Computed values

At the HSE06 level, a pair made of yttrium at the hafnium position and tantalum at the hafnium position in monoclinic hafnium(IV) oxide [P2<sub>1</sub>/c, No. 14] (charge +1, spin 1/2, about C1 symmetry, nucleus: O with 1 Ta at 1.90 Å, 1 Hf at 2.18 Å and 1 Y at 2.21 Å, 2.88 Å from the atom with the most spin) shows a smallest-magnitude principal value of the ¹⁷O hyperfine tensor of -0.16 MHz, an oxygen-17 hyperfine interaction tensor eigenvalue with the middle absolute value of -0.42 MHz, a largest-magnitude principal value of the ¹⁷O hyperfine tensor of -9.96 MHz and a core correction A<sub>1c</sub> to the ¹⁷O Fermi-contact hyperfine coupling of 2.56 MHz.